Relaxed structures from a DFT study of the etch step (*F)2GaF2 → the surface without it + GaF3(g) (GaF3 leaving; once the site has reacted with 3 F2) on bare GaSb(110)

They can include metastable forms and reference structures, such as a clean host or a free molecule. Learned potentials proposed many of the starting structures, and made any amorphous part.

A slab (F2Ga30Sb30), relaxed in r2SCAN+rVV10 with the first 24 atoms held:
62
Lattice="12.9496 0 0 0 12.209 0 0 0 22.5" pbc="T T F"
Sb 2.157 4.775 6.002
Sb 6.475 4.777 6
Sb 10.793 4.775 6.002
Sb 2.159 10.876 6
Sb 6.475 10.875 6
Sb 10.791 10.876 6
Ga 0 3.484 6.759
Ga 4.317 3.487 6.758
Ga 8.633 3.487 6.758
Ga 0 9.585 6.756
Ga 4.316 9.586 6.758
Ga 8.633 9.586 6.758
Sb 0 1.48 8.437
Sb 4.318 1.482 8.436
Sb 8.632 1.482 8.436
Ga 2.156 6.043 8.356
Ga 6.475 6.041 8.355
Ga 10.794 6.043 8.356
Sb 0 7.59 8.443
Sb 4.316 7.584 8.438
Sb 8.634 7.584 8.438
Ga 2.16 12.147 8.351
Ga 6.475 12.145 8.352
Ga 10.789 12.147 8.351
Sb 6.469 4.547 10.537
Ga 0.008 3.028 10.596
Ga 4.296 3.028 10.584
Ga 8.647 3.036 10.578
Sb 2.156 4.581 10.591
Sb 10.8 4.575 10.591
Ga 0.003 9.13 10.599
Ga 4.311 9.143 10.595
Ga 8.632 9.141 10.596
Sb 2.152 10.689 10.59
Sb 6.473 10.692 10.602
Sb 10.8 10.677 10.581
Sb 8.65 1.446 12.703
Sb 4.317 1.531 12.74
Ga 6.452 6.094 12.679
Sb 0.01 7.573 12.75
Sb 0.018 1.491 12.76
Ga 10.795 6.037 12.824
Sb 4.283 7.596 12.757
Sb 8.634 7.58 12.752
Ga 10.824 12.128 12.816
Ga 2.188 12.153 12.825
Ga 6.44 12.156 12.847
Ga 2.154 5.997 12.854
Ga 8.839 3.395 14.418
Ga 0.013 9.593 14.416
Ga 4.313 9.607 14.444
Ga 8.61 9.595 14.427
Ga 0.011 3.487 14.465
Sb 6.411 4.388 14.718
Ga 4.004 3.046 14.894
Sb 2.114 4.827 15.242
Sb 10.83 4.821 15.23
Sb 2.153 10.905 15.188
Sb 6.471 10.903 15.199
Sb 10.79 10.866 15.166
F 6.637 5.717 16.119
F 4.171 1.905 16.248

A slab (F2Ga30Sb30), relaxed in r2SCAN+rVV10 with the first 24 atoms held:
62
Lattice="12.9496 0 0 0 12.209 0 0 0 22.5" pbc="T T F"
Sb 2.157 4.775 6.002
Sb 6.475 4.777 6
Sb 10.793 4.775 6.002
Sb 2.159 10.876 6
Sb 6.475 10.875 6
Sb 10.791 10.876 6
Ga 0 3.484 6.759
Ga 4.317 3.487 6.758
Ga 8.633 3.487 6.758
Ga 0 9.585 6.756
Ga 4.316 9.586 6.758
Ga 8.633 9.586 6.758
Sb 0 1.48 8.437
Sb 4.318 1.482 8.436
Sb 8.632 1.482 8.436
Ga 2.156 6.043 8.356
Ga 6.475 6.041 8.355
Ga 10.794 6.043 8.356
Sb 0 7.59 8.443
Sb 4.316 7.584 8.438
Sb 8.634 7.584 8.438
Ga 2.16 12.147 8.351
Ga 6.475 12.145 8.352
Ga 10.789 12.147 8.351
Ga 4.338 3.033 10.576
Ga 8.633 3.025 10.594
Ga 12.942 3.024 10.596
Sb 2.163 4.547 10.565
Sb 6.482 4.573 10.579
Sb 10.79 4.571 10.583
Ga 4.313 9.15 10.587
Ga 8.643 9.141 10.578
Ga 0.005 9.153 10.596
Sb 2.155 10.706 10.606
Sb 6.488 10.668 10.569
Sb 10.792 10.702 10.601
Sb 4.347 1.472 12.681
Sb 4.322 7.593 12.733
Sb 8.601 7.582 12.714
Sb 0.008 1.492 12.769
Sb 8.606 1.492 12.76
Ga 2.176 6.039 12.751
Ga 6.456 6.012 12.817
Ga 10.759 6.059 12.792
Sb 12.942 7.578 12.755
Ga 6.468 12.106 12.801
Ga 10.783 12.167 12.848
Ga 2.194 12.159 12.864
Ga 8.548 3.519 14.425
Ga 12.728 3.545 14.369
Ga 0.006 9.603 14.417
Ga 4.325 9.595 14.429
Ga 8.611 9.58 14.397
Ga 4.88 2.829 14.845
Sb 10.652 4.849 15.175
Sb 6.455 4.856 15.211
Sb 1.778 5.038 15.175
Sb 2.163 10.88 15.202
Sb 6.482 10.892 15.182
Sb 10.777 10.856 15.172
F 3.069 3.419 15.331
F 5.027 1.614 16.132

A slab (F2Ga30Sb30), relaxed in r2SCAN+rVV10 with the first 24 atoms held:
62
Lattice="12.9496 0 0 0 12.209 0 0 0 25" pbc="T T F"
Sb 2.157 4.775 6.002
Sb 6.475 4.777 6
Sb 10.793 4.775 6.002
Sb 2.159 10.876 6
Sb 6.475 10.875 6.001
Sb 10.791 10.876 6
Ga 0 3.484 6.759
Ga 4.317 3.487 6.758
Ga 8.633 3.487 6.758
Ga 0 9.585 6.756
Ga 4.316 9.586 6.758
Ga 8.633 9.586 6.758
Sb 0 1.48 8.437
Sb 4.318 1.482 8.436
Sb 8.632 1.482 8.436
Ga 2.156 6.043 8.356
Ga 6.475 6.041 8.355
Ga 10.794 6.043 8.356
Sb 0 7.59 8.443
Sb 4.316 7.584 8.438
Sb 8.634 7.584 8.438
Ga 2.16 12.147 8.351
Ga 6.475 12.145 8.352
Ga 10.789 12.147 8.351
Sb 6.468 4.546 10.537
Ga 0.007 3.026 10.597
Ga 4.295 3.027 10.584
Ga 8.647 3.034 10.578
Sb 2.156 4.581 10.59
Sb 10.8 4.575 10.592
Ga 0.003 9.13 10.599
Ga 4.311 9.143 10.596
Ga 8.631 9.139 10.597
Sb 2.152 10.688 10.59
Sb 6.473 10.693 10.602
Sb 10.799 10.677 10.582
Sb 8.649 1.448 12.707
Sb 4.316 1.531 12.74
Ga 6.452 6.089 12.68
Sb 0.011 7.573 12.749
Sb 0.017 1.491 12.761
Ga 10.795 6.039 12.824
Sb 4.284 7.593 12.758
Sb 8.633 7.578 12.753
Ga 10.823 12.129 12.816
Ga 2.188 12.153 12.824
Ga 6.44 12.156 12.848
Ga 2.153 5.997 12.853
Ga 8.841 3.398 14.422
Ga 0.011 9.593 14.415
Ga 4.314 9.604 14.443
Ga 8.608 9.593 14.425
Ga 0.011 3.487 14.465
Sb 6.411 4.388 14.724
Ga 4.002 3.045 14.894
Sb 2.114 4.827 15.242
Sb 10.833 4.823 15.231
Sb 2.154 10.901 15.185
Sb 6.47 10.901 15.199
Sb 10.788 10.864 15.166
F 6.626 5.716 16.126
F 4.174 1.904 16.247

A slab (F4Ga30Sb30), relaxed in r2SCAN+rVV10 with the first 24 atoms held:
64
Lattice="12.9496 0 0 0 12.209 0 0 0 25" pbc="T T F"
Sb 2.157 4.775 6.002
Sb 6.475 4.777 6
Sb 10.793 4.775 6.002
Sb 2.159 10.876 6
Sb 6.475 10.875 6.001
Sb 10.791 10.876 6
Ga 0 3.484 6.759
Ga 4.317 3.487 6.758
Ga 8.633 3.487 6.758
Ga 0 9.585 6.756
Ga 4.316 9.586 6.758
Ga 8.633 9.586 6.758
Sb 0 1.48 8.437
Sb 4.318 1.482 8.436
Sb 8.632 1.482 8.436
Ga 2.156 6.043 8.356
Ga 6.475 6.041 8.355
Ga 10.794 6.043 8.356
Sb 0 7.59 8.443
Sb 4.316 7.584 8.438
Sb 8.634 7.584 8.438
Ga 2.16 12.147 8.351
Ga 6.475 12.145 8.352
Ga 10.789 12.147 8.351
Sb 6.476 4.517 10.534
Ga 4.373 9.182 10.55
Sb 2.161 10.642 10.534
Ga 4.29 3.004 10.637
Ga 8.64 2.99 10.606
Ga 12.916 3.044 10.569
Sb 2.149 4.566 10.572
Sb 10.765 4.579 10.603
Ga 8.638 9.118 10.628
Ga 12.917 9.15 10.577
Sb 6.502 10.736 10.63
Sb 10.777 10.698 10.599
Ga 2.146 0.056 12.612
Sb 4.417 7.54 12.619
Sb 12.925 1.552 12.72
Ga 6.558 5.958 12.733
Sb 0.014 7.518 12.671
Sb 8.612 1.494 12.805
Ga 2.239 6.035 12.785
Sb 8.688 7.538 12.779
Ga 10.797 12.171 12.831
Sb 4.258 1.607 12.899
Ga 10.827 5.929 12.925
Ga 6.395 12.199 12.902
Ga 4.613 9.409 14.402
Ga 12.688 9.42 14.415
Ga 8.755 3.532 14.472
Ga 8.616 9.542 14.458
Sb 2.176 10.481 14.625
Ga 0.205 3.364 14.655
Sb 6.428 4.612 15.019
Ga 3.229 2.77 15.17
Sb 2.119 5.116 15.21
Sb 10.745 10.908 15.228
Sb 10.92 4.689 15.303
Sb 6.517 10.909 15.278
F 1.432 2.03 15.565
F 7.185 6.19 15.916
F 2.235 11.546 16.225
F 4.2 1.989 16.413

A slab (F4Ga30Sb30), relaxed in r2SCAN+rVV10 with the first 24 atoms held:
64
Lattice="12.9496 0 0 0 12.209 0 0 0 25" pbc="T T F"
Sb 2.157 4.775 6.002
Sb 6.475 4.777 6
Sb 10.793 4.775 6.002
Sb 2.159 10.876 6
Sb 6.475 10.875 6.001
Sb 10.791 10.876 6
Ga 0 3.484 6.759
Ga 4.317 3.487 6.758
Ga 8.633 3.487 6.758
Ga 0 9.585 6.756
Ga 4.316 9.586 6.758
Ga 8.633 9.586 6.758
Sb 0 1.48 8.437
Sb 4.318 1.482 8.436
Sb 8.632 1.482 8.436
Ga 2.156 6.043 8.356
Ga 6.475 6.041 8.355
Ga 10.794 6.043 8.356
Sb 0 7.59 8.443
Sb 4.316 7.584 8.438
Sb 8.634 7.584 8.438
Ga 2.16 12.147 8.351
Ga 6.475 12.145 8.352
Ga 10.789 12.147 8.351
Ga 8.665 3.017 10.592
Ga 12.926 3.03 10.577
Ga 4.32 3.097 10.554
Sb 2.141 4.574 10.588
Sb 6.51 4.564 10.571
Sb 10.795 4.599 10.616
Ga 8.659 9.113 10.622
Ga 12.899 9.129 10.592
Ga 4.332 9.16 10.574
Sb 2.131 10.646 10.554
Sb 6.492 10.691 10.591
Sb 10.782 10.717 10.605
Sb 4.278 1.25 12.459
Sb 0.018 7.572 12.728
Sb 4.386 7.602 12.694
Sb 8.651 1.511 12.771
Sb 0.006 1.573 12.753
Ga 6.515 6.019 12.785
Ga 2.234 6.086 12.771
Sb 8.677 7.549 12.776
Ga 2.036 12.073 12.796
Ga 10.831 5.981 12.931
Ga 6.547 12.108 12.879
Ga 10.827 12.18 12.86
F 4 2.422 14.181
Ga 0.017 9.581 14.41
Ga 4.33 9.577 14.405
Ga 8.649 9.562 14.444
Ga 8.657 3.517 14.462
Ga 0.062 3.43 14.667
Sb 6.413 4.711 15.107
Sb 1.86 5.32 15.249
Sb 2.178 10.882 15.175
Sb 6.485 10.856 15.215
Sb 10.813 10.868 15.188
Sb 10.79 4.729 15.304
Ga 2.963 3.072 15.734
F 1.248 2.172 15.781
F 7.384 6.214 15.918
F 3.878 2.179 16.916

A slab (F6Ga30Sb30), relaxed in r2SCAN+rVV10 with the first 24 atoms held:
66
Lattice="12.9496 0 0 0 12.209 0 0 0 25" pbc="T T F"
Sb 2.157 4.775 6.002
Sb 6.475 4.777 6
Sb 10.793 4.775 6.002
Sb 2.159 10.876 6
Sb 6.475 10.875 6.001
Sb 10.791 10.876 6
Ga 0 3.484 6.759
Ga 4.317 3.487 6.758
Ga 8.633 3.487 6.758
Ga 0 9.585 6.756
Ga 4.316 9.586 6.758
Ga 8.633 9.586 6.758
Sb 0 1.48 8.437
Sb 4.318 1.482 8.436
Sb 8.632 1.482 8.436
Ga 2.156 6.043 8.356
Ga 6.475 6.041 8.355
Ga 10.794 6.043 8.356
Sb 0 7.59 8.443
Sb 4.316 7.584 8.438
Sb 8.634 7.584 8.438
Ga 2.16 12.147 8.351
Ga 6.475 12.145 8.352
Ga 10.789 12.147 8.351
Ga 4.321 3.054 10.531
Sb 2.126 4.515 10.525
Ga 4.326 9.215 10.54
Ga 8.631 3.007 10.594
Ga 12.89 2.997 10.614
Sb 6.479 4.559 10.559
Sb 10.761 4.58 10.605
Ga 0.036 9.146 10.618
Ga 8.658 9.134 10.601
Sb 6.507 10.698 10.571
Sb 10.811 10.705 10.638
Sb 2.168 10.766 10.66
Sb 4.344 1.413 12.586
Ga 2.323 6.047 12.628
Sb 4.38 7.648 12.643
Sb 8.571 7.584 12.739
Sb 8.617 1.505 12.776
Sb 12.92 1.603 12.849
Ga 6.455 5.996 12.779
Sb 12.886 7.471 12.794
Ga 6.516 12.105 12.839
Ga 10.668 5.989 12.886
Ga 10.802 12.181 12.9
Ga 2.087 12.206 13.006
F 4.729 2.883 13.848
Ga 8.443 3.521 14.445
Ga 12.85 9.519 14.414
Ga 4.258 9.567 14.422
Ga 8.553 9.557 14.451
Ga 12.71 3.594 14.617
Sb 1.444 5.668 15.003
Sb 6.244 4.772 15.135
Sb 2.062 10.755 15.24
Sb 10.726 10.838 15.211
Sb 6.404 10.874 15.198
Sb 10.515 4.843 15.279
F 3.136 1.47 15.521
F 7.378 6.242 15.841
F 0.526 2.549 16.187
F 2.763 4.199 16.263
Ga 2.306 2.493 16.676
F 2.434 2.143 18.361

A slab (F6Ga30Sb30), relaxed in r2SCAN+rVV10 with the first 24 atoms held:
66
Lattice="12.9496 0 0 0 12.209 0 0 0 25" pbc="T T F"
Sb 2.157 4.775 6.002
Sb 6.475 4.777 6
Sb 10.793 4.775 6.002
Sb 2.159 10.876 6
Sb 6.475 10.875 6.001
Sb 10.791 10.876 6
Ga 0 3.484 6.759
Ga 4.317 3.487 6.758
Ga 8.633 3.487 6.758
Ga 0 9.585 6.756
Ga 4.316 9.586 6.758
Ga 8.633 9.586 6.758
Sb 0 1.48 8.437
Sb 4.318 1.482 8.436
Sb 8.632 1.482 8.436
Ga 2.156 6.043 8.356
Ga 6.475 6.041 8.355
Ga 10.794 6.043 8.356
Sb 0 7.59 8.443
Sb 4.316 7.584 8.438
Sb 8.634 7.584 8.438
Ga 2.16 12.147 8.351
Ga 6.475 12.145 8.352
Ga 10.789 12.147 8.351
Ga 4.328 3.055 10.534
Sb 2.139 4.531 10.549
Ga 8.646 3.003 10.602
Ga 12.906 2.996 10.613
Sb 6.491 4.556 10.566
Sb 10.78 4.577 10.606
Ga 8.637 9.114 10.607
Ga 4.326 9.193 10.564
Ga 12.945 9.157 10.601
Sb 2.163 10.735 10.638
Sb 6.496 10.708 10.596
Sb 10.774 10.684 10.589
Ga 2.233 6.249 12.545
Sb 4.324 1.412 12.59
Sb 4.424 7.65 12.707
Sb 12.905 7.564 12.733
Sb 8.652 1.499 12.786
Sb 12.888 1.472 12.768
Ga 6.5 5.98 12.794
Sb 8.631 7.558 12.752
Ga 10.764 5.977 12.89
Ga 6.524 12.13 12.879
Ga 10.771 12.087 12.862
Ga 2.095 12.151 12.973
F 4.531 2.941 13.837
Ga 8.614 3.516 14.471
Ga 8.605 9.534 14.462
Ga 12.941 9.517 14.461
Ga 4.298 9.603 14.456
Ga 12.72 3.304 14.634
Sb 1.981 4.778 14.76
Sb 6.399 4.759 15.156
Sb 10.776 10.817 15.211
Sb 6.469 10.872 15.222
Sb 10.709 4.833 15.3
Sb 2.119 10.815 15.275
F 3.237 1.498 15.772
F 1.18 6.183 15.85
F 7.514 6.246 15.841
F 0.518 2.316 16.221
Ga 2.34 2.837 16.499
F 2.566 3.05 18.206

A slab (F6Ga30Sb30), relaxed in r2SCAN+rVV10 with the first 24 atoms held:
66
Lattice="12.9496 0 0 0 12.209 0 0 0 25" pbc="T T F"
Sb 2.157 4.775 6.002
Sb 6.475 4.777 6
Sb 10.793 4.775 6.002
Sb 2.159 10.876 6
Sb 6.475 10.875 6.001
Sb 10.791 10.876 6
Ga 0 3.484 6.759
Ga 4.317 3.487 6.758
Ga 8.633 3.487 6.758
Ga 0 9.585 6.756
Ga 4.316 9.586 6.758
Ga 8.633 9.586 6.758
Sb 0 1.48 8.437
Sb 4.318 1.482 8.436
Sb 8.632 1.482 8.436
Ga 2.156 6.043 8.356
Ga 6.475 6.041 8.355
Ga 10.794 6.043 8.356
Sb 0 7.59 8.443
Sb 4.316 7.584 8.438
Sb 8.634 7.584 8.438
Ga 2.16 12.147 8.351
Ga 6.475 12.145 8.352
Ga 10.789 12.147 8.351
Sb 2.19 4.528 10.528
Sb 6.444 4.528 10.529
Ga 0.002 3.032 10.585
Ga 8.632 3.032 10.585
Sb 10.792 4.576 10.57
Ga 0.039 9.147 10.605
Ga 4.318 9.131 10.611
Ga 8.597 9.146 10.599
Sb 2.182 10.732 10.611
Sb 6.455 10.73 10.613
Sb 10.792 10.672 10.58
Ga 4.317 2.911 10.66
Sb 0.005 1.521 12.738
Sb 8.632 1.521 12.737
Sb 4.317 7.521 12.746
Sb 0.032 7.562 12.732
Sb 8.603 7.561 12.726
Ga 6.355 0.049 12.833
Ga 2.287 0.053 12.829
Ga 2.154 5.928 12.765
Ga 6.481 5.928 12.765
Ga 10.793 6.042 12.779
Ga 10.794 12.127 12.82
Sb 4.32 1.791 13.03
Ga 0.031 9.584 14.388
Ga 4.314 9.569 14.389
Ga 8.599 9.58 14.386
Ga 8.884 3.31 14.663
Ga 12.697 3.307 14.665
Sb 2.229 4.453 14.972
Sb 6.406 4.463 14.977
Sb 10.789 10.834 15.139
Sb 2.174 10.895 15.133
Sb 6.459 10.89 15.136
Sb 10.791 5.059 15.203
F 1.634 6.002 16.008
F 7.028 6.015 15.994
F 9.332 1.971 16.125
F 12.246 1.97 16.126
Ga 10.788 1.905 17.268
F 10.791 0.412 18.136
F 10.786 3.436 18.088

A slab (F3Ga29Sb30), relaxed in r2SCAN+rVV10 with the first 24 atoms held:
62
Lattice="12.9496 0 0 0 12.209 0 0 0 25" pbc="T T F"
Sb 2.157 4.775 6.002
Sb 6.475 4.777 6
Sb 10.793 4.775 6.002
Sb 2.159 10.876 6
Sb 6.475 10.875 6.001
Sb 10.791 10.876 6
Ga 0 3.484 6.759
Ga 4.317 3.487 6.758
Ga 8.633 3.487 6.758
Ga 0 9.585 6.756
Ga 4.316 9.586 6.758
Ga 8.633 9.586 6.758
Sb 0 1.48 8.437
Sb 4.318 1.482 8.436
Sb 8.632 1.482 8.436
Ga 2.156 6.043 8.356
Ga 6.475 6.041 8.355
Ga 10.794 6.043 8.356
Sb 0 7.59 8.443
Sb 4.316 7.584 8.438
Sb 8.634 7.584 8.438
Ga 2.16 12.147 8.35
Ga 6.475 12.145 8.352
Ga 10.789 12.147 8.35
Sb 6.502 4.539 10.5
Ga 0.007 3.019 10.595
Ga 4.346 3.019 10.587
Ga 8.678 3.016 10.579
Sb 2.172 4.545 10.561
Sb 10.807 4.578 10.59
Ga 0.013 9.143 10.618
Ga 4.28 9.137 10.608
Ga 8.591 9.096 10.628
Sb 10.783 10.633 10.565
Sb 6.444 10.669 10.582
Sb 2.174 10.774 10.66
Sb 8.713 1.391 12.643
Ga 6.306 5.994 12.702
Sb 12.862 7.553 12.744
Sb 12.921 1.536 12.796
Ga 2.036 5.977 12.782
Sb 8.525 7.503 12.79
Sb 4.19 7.554 12.757
Ga 10.851 12.054 12.795
Ga 6.495 12.156 12.784
Sb 4.494 1.727 12.887
Ga 10.702 5.981 12.861
Ga 2.187 0.062 12.978
Sb 6.16 3.782 14.289
Ga 12.927 9.545 14.427
Ga 4.328 9.593 14.403
Ga 8.598 9.574 14.413
Ga 12.657 3.565 14.461
Ga 8.767 2.863 14.809
Sb 1.914 4.797 15.166
Sb 2.154 10.836 15.209
Sb 10.772 10.849 15.175
Sb 6.466 10.91 15.155
Sb 10.505 4.801 15.253
F 5.133 4.296 15.844
F 0.909 6.364 15.814
F 8.635 1.74 16.18

A slab (F3Ga29Sb30), relaxed in r2SCAN+rVV10 with the first 24 atoms held:
62
Lattice="12.9496 0 0 0 12.209 0 0 0 25" pbc="T T F"
Sb 2.157 4.775 6.002
Sb 6.475 4.777 6
Sb 10.793 4.775 6.002
Sb 2.159 10.876 6
Sb 6.475 10.875 6.001
Sb 10.791 10.876 6
Ga 0 3.484 6.759
Ga 4.317 3.487 6.758
Ga 8.633 3.487 6.758
Ga 0 9.585 6.756
Ga 4.316 9.586 6.758
Ga 8.633 9.586 6.758
Sb 0 1.48 8.437
Sb 4.318 1.482 8.436
Sb 8.632 1.482 8.436
Ga 2.156 6.043 8.356
Ga 6.475 6.041 8.355
Ga 10.794 6.043 8.356
Sb 0 7.59 8.443
Sb 4.316 7.584 8.438
Sb 8.634 7.584 8.438
Ga 2.16 12.147 8.351
Ga 6.475 12.145 8.352
Ga 10.789 12.147 8.351
Sb 6.5 4.539 10.497
Ga 0.005 3.02 10.596
Ga 4.341 3.024 10.581
Ga 8.676 3.019 10.575
Sb 2.168 4.549 10.568
Sb 10.805 4.578 10.59
Ga 0.012 9.147 10.614
Ga 4.28 9.135 10.609
Ga 8.591 9.095 10.628
Sb 10.781 10.636 10.567
Sb 6.444 10.666 10.579
Sb 2.175 10.776 10.663
Sb 8.706 1.393 12.638
Ga 6.307 5.982 12.702
Sb 12.856 7.557 12.734
Sb 12.921 1.536 12.798
Ga 2.031 5.985 12.79
Sb 4.193 7.549 12.757
Sb 8.52 7.5 12.787
Ga 6.494 12.149 12.781
Ga 10.848 12.058 12.801
Sb 4.494 1.72 12.873
Ga 10.699 5.984 12.858
Ga 2.187 0.062 12.983
Sb 6.147 3.769 14.289
Ga 12.924 9.538 14.427
Ga 4.326 9.588 14.402
Ga 8.596 9.571 14.412
Ga 12.655 3.561 14.466
Ga 8.777 2.858 14.806
Sb 10.501 4.805 15.25
Sb 1.87 4.856 15.199
Sb 2.152 10.831 15.21
Sb 10.769 10.846 15.179
Sb 6.463 10.908 15.154
F 5.062 4.291 15.803
F 0.793 6.405 15.781
F 8.659 1.732 16.176
